DFT results

bare Pt(111), one impact of a neutral 14.3 eV Xe atom, incident at 45° from the normal, on a line that passes 1.72 Å from Pt at the top and 1.99 Å from Pt at the top, slab at 0 K by r²SCAN molecular dynamics (remark: not checked against measurements; one trajectory, not a mean) → kinetic energy of the reflected Xe 8.90 eV, share of its energy that the reflected Xe keeps 62.2 %, exit angle of the reflected Xe (from the normal) 55 degrees, scattering angle of the reflected Xe (from its incident direction) 82 degrees